- niobium vanadium silicide (Nb2VSi2) [P4/mbm], neutral carbon interstitial, calculated in a cell of 30 atoms: optB88-vdW DOS within ~0.4 eV of E_F 0.691 states/eV per atom
- Ge13C [I-4m2]: N12 DOS within ~0.4 eV of E_F 0.088 states/eV per atom